ordered VSe0.5S0.5 in Pmmn, no. 59 by DFT-PBEsol → electronic DOS in a window of about ±0.2 eV centered on the Fermi energy 0.863 states/eV per atom
(11-20) TiMoN2 surface in P-3m1, no. 164, 9.9 Å thick by DFT-PBE → electronic DOS in a window of about ±0.2 eV centered on the Fermi energy 0.470 states/eV per atom
(111) L12 Ni3Pt surface in Pm-3m, no. 221, 4.2 Å thick by DFT-PBE → electronic DOS in a window of about ±0.2 eV centered on the Fermi energy 1.819 states/eV per atom, spin polarization near the Fermi level -78.19 %, maximum spin magnetic moment on a single atom 0.763 μ_B
(11-20) CaAl2Si2 surface in P-3m1, no. 164, 6.2 Å thick by DFT (LDA) → electronic DOS in a window of about ±0.2 eV centered on the Fermi energy 0.278 states/eV per atom